DFT results

r2SCAN+rVV10 run on In2Ge2O7 (space group Fd-3m), B substituting for Ge, 1 in 8 finished: total magnetization of the cell = 1 μ_B, maximum local spin moment = 0.422 μ_B
PBEsol run on Mg2CdZn5O8 (space group P3m1), neutral Cd vacancy, 64-atom cell (remark: doubtful: the moment doesn't fit the electron count, so bands are partly filled on this k-mesh) finished: total magnetization of the cell = 1.625 μ_B, maximum local spin moment = 0.473 μ_B
LDA run on RbAg3CdC6N6 (space group P312, No. 149), neutral carbon monovacancy, 34 atoms per supercell finished: total magnetization of the cell = 2 μ_B, maximum local spin moment = 1.838 μ_B
r2SCAN+D3(BJ) run on AcCd2BiO6 (space group R3, No. 146), gallium-for-cadmium substitution (site 2 of 2), substitution level 1/6 (remark: doubtful: the moment doesn't fit the electron count, so bands are partly filled on this k-mesh) finished: total magnetization of the cell = 0.875 μ_B, maximum local spin moment = 0.180 μ_B
N12 run on ordered InP0.5As0.5 (space group Pmm2, No. 25), neutral phosphorus monovacancy (site 2 of 3), 32 atoms per supercell (remark: doubtful) finished: total magnetization of the cell = 0.000 μ_B, maximum local spin moment = 0.000 μ_B
r2SCAN run on KPO2F2 (space group Pnma, No. 62), silicon-for-phosphorus substitution, substitution level 1/4 finished: total magnetization of the cell = 1 μ_B, maximum local spin moment = 0.414 μ_B
HSE06 run on chalcopyrite ZnSiP2, bismuth-for-silicon substitution, substitution level 1/8 (remark: doubtful) finished: total magnetization of the cell = 0.500 μ_B, maximum local spin moment = 0.050 μ_B
PBEsol+U run on MgAl2O4 spinel (space group Fd-3m), Cu substituting for Mg, 25% Cu finished: total magnetization of the cell = 0.999 μ_B, maximum local spin moment = 0.724 μ_B
LDA run on InGa5As3Sb3 (space group Pmm2, No. 25), neutral antimony monovacancy (site 3 of 3), 24 atoms per supercell (remark: doubtful) finished: total magnetization of the cell = 0.002 μ_B, maximum local spin moment = 0.000 μ_B
r2SCAN run on ScGeSb3Te7 (space group P3m1, No. 156), neutral germanium on the tellurium site (site 2 of 7), 36 atoms per supercell finished: total magnetization of the cell = 0.001 μ_B, maximum local spin moment = 0.000 μ_B
PBEsol run on TaTe4 (space group Cccm, No. 66), chromium-for-tantalum substitution, substitution level 1/8 (remark: doubtful: the moment doesn't fit the electron count, so bands are partly filled on this k-mesh) finished: total magnetization of the cell = 1.145 μ_B, maximum local spin moment = 1.055 μ_B
r2SCAN+rVV10 run on Lu2Ge2O7 (space group C2/m, No. 12), neutral lutetium monovacancy, 33 atoms per supercell finished: total magnetization of the cell = 3 μ_B, maximum local spin moment = 0.534 μ_B
r2SCAN+rVV10 run on rhombohedral BaTiO3 (space group R3m, No. 160), chromium-for-titanium substitution, x_Cr = 25% finished: total magnetization of the cell = 2 μ_B, maximum local spin moment = 1.683 μ_B
r2SCAN run on KNiAu3C6N6 (space group P312, No. 149), germanium-for-carbon substitution, substitution level 1/12 finished: total magnetization of the cell = 4 μ_B, maximum local spin moment = 1.697 μ_B
TM run on CsRbMgSn (space group Amm2, No. 38), neutral magnesium monovacancy, 32 atoms per supercell (remark: doubtful: the moment doesn't fit the electron count, so bands are partly filled on this k-mesh) finished: total magnetization of the cell = 1 μ_B, maximum local spin moment = 0.153 μ_B
AM05 run on Mg2ScNbO6 (space group R3, No. 146), chlorine-for-oxygen substitution (site 1 of 2), substitution level 1/24 finished: total magnetization of the cell = 0.999 μ_B, maximum local spin moment = 0.681 μ_B